Crystal, Symmetry, Case, Functional, Long-wavelength refractive index (IPA), Long-wavelength birefringence in the independent-particle approximation, expt.
W24N47Cl, P1, "gap: own, wavelength: 1000, thickness: 500", "r2SCAN with independent particles and r2SCANh's gap, at long wavelengths", 2.91, 0.170, -
Ti8Ga8O27S, P1, "gap: HSE06, wavelength: 589, thickness: 500", "r2SCAN with independent particles and HSE06's gap, at long wavelengths", 1.98, 0.129, -
K16PdTi15S40, P1, "gap: own, wavelength: 589, thickness: 500", "r2SCAN with independent particles and r2SCANh's gap, at long wavelengths", 2.57, 0.153, -
Ni3MnO4, I4/mmm, "gap: HSE06, wavelength: 589, thickness: 500", "r2SCAN+U with independent particles and HSE06's gap, at long wavelengths", 2.18, 0.055, -
wurtzite boron phosphide, -, "gap: HSE06, wavelength: 589, thickness: 500", "r2SCAN with independent particles and HSE06's gap, at long wavelengths", 2.83, 0.066, "BP (F-43m): refractive index 3.34 (at 458 nm, 298 K, Brewster angle)"
ZnMgO2, I4_1/amd, "gap: G0W0, wavelength: 589, thickness: 500", "r2SCAN with independent particles and G0W0's gap, at long wavelengths", 1.84, 0.023, -
Ca2BN2H, Pnma, "gap: HSE06, wavelength: 589, thickness: 500", "r2SCAN with independent particles and HSE06's gap, at long wavelengths", 1.94, 0.187, -
ScGdRb2O4, P2/m, "gap: HSE06, wavelength: 589, thickness: 500", "r2SCAN+rVV10 with independent particles and HSE06's gap, at long wavelengths", 1.88, 0.078, -
HfMnO3, R3c, "gap: HSE06, wavelength: 589, thickness: 500", "r2SCAN+U with independent particles and HSE06's gap, at long wavelengths", 2.03, 0.036, -
CaAl2ThO6, Pmn21, "gap: HSE06, wavelength: 193, thickness: 500", "r2SCAN with independent particles and HSE06's gap, at long wavelengths", 1.92, 0.007, -
Sr5Ru3H16, R3m, "gap: HSE06, wavelength: 589, thickness: 500", "r2SCAN with independent particles and HSE06's gap, at long wavelengths", 2.06, 0.004, -
AlCuCa2O3S, P4/nmm, "gap: HSE06, wavelength: 589, thickness: 500", "r2SCAN with independent particles and HSE06's gap, at long wavelengths", 2.13, 0.039, -